{"formula": "monoclinic K3LaCe2S6", "sg": "C2/m", "xc": "r²SCAN+rVV10", "distance to the convex hull [meV atom⁻¹]": 0.0, "energy of cohesion [eV per atom]": 5.01, "crystallographic density D_x [g/cc]": 3.58}
{"formula": "monoclinic Sr2La2MgMnO8", "sg": "C2/m", "xc": "r²SCAN+U", "distance to the convex hull [meV atom⁻¹]": 24, "crystallographic density D_x [g/cc]": 5.91}